First-principles data

Cd-site Zn (site 4 of 7) in Cd7Se2Te5 (R3m, no. 160) (sublattice concentration 1/21) was studied in AM05 (remark: doubtful: it includes the strain energy of another functional's geometry), where its substitution energy E_sub equals 0.32 eV.

Sn-site Ga in thoreaulite (Ta2SnO6) (sublattice concentration 1/4) was studied in r²SCAN, where its total magnetic moment per cell equals 1 μ_B.

The (10-11) surface of AlB2-type VB2 (P6/mmm) (7.8 Å film) was studied in mBEEF, where its DOS within ~0.2 eV of E_F equals 0.317 states/eV per atom.

CoCu6Al (P4/mmm, no. 123) was studied in GGA-PBEsol, where its DOS within ~0.4 eV of E_F equals 0.515 states/eV per atom and its largest atomic spin magnetic moment equals 1.196 μ_B.